First-principles data

[r2SCAN shifted to the HSE06 gap] Cu2ZnZrS4 in I-42m, tetragonal: calculated optical absorption onset relative to E_g = 0.28 eV, threshold energy for direct absorption of 10 per micrometer = 2.87 eV, α_dir(589 nm) = 0.00 per μm, ideal solar cell efficiency η (thickness L = 0.5 μm, direct absorption) = 13.7 %
[r2SCAN+rVV10] Rb3Tl2InI6 in C2/m, monoclinic: hull distance = 27 meV/atom, cohesive energy (E_coh) = 2.70 eV/atom, mass per unit volume = 4.71 g/cm^3, heat of formation with spin-orbit effects included = -1.117 eV/atom
[r2SCAN+U] K4Ni3O6 in P1: electron DOS mass m_de = 21 m_0, conduction band effective density of states N_c at room temperature = 2.4e+21 cm⁻³, splitting between the lowest CB and the next like-spin CB = 0.10 eV, m_h* = 26 m_0, hole DOS effective mass = 13 m_0, valence band effective density of states N_v at room temperature = 1.2e+21 cm⁻³
[r²SCAN] TiNb2Bi in Cmcm, orthorhombic: ω_p = 2.38 eV, root-mean-square Fermi velocity = 2.28 ×10⁵ m/s, bulk resistivity × electron mean free path = 22.8 ×10⁻¹⁶ Ω m², ω_p,min = 1.88 eV, ω_p,max = 2.78 eV, electrical resistivity times electron mean free path (ρ·λ) for transport along the best axis = 17.9 ×10⁻¹⁶ Ω m²
[r²SCAN] FeNi15Zn4 in P4/mmm, tetragonal: Fe-3d N(E_F) per eV per Fe atom = 0.36, Ni-3d N(E_F) per eV per Ni atom = 0.62, Zn-3d N(E_F) per eV per Zn atom = 0.024
[r²SCAN] YRhSn in Pnma, orthorhombic: ε″ (interband, 3 eV) = 10, ε″ (interband, 5 eV) = 7.9
[r2SCAN+rVV10] Cs2Sn(NH2)6 in P-3: m_e* in the ab plane = 0.37 m_0, conduction-band effective mass along c = 0.40 m_0
[r²SCAN] CsTmMo2O8 in P-3m1, trigonal: distance between the nearest molybdenum and oxygen atoms = 1.72 Å, distance between the nearest thulium and oxygen atoms = 2.20 Å, distance between the nearest cesium and oxygen atoms = 3.26 Å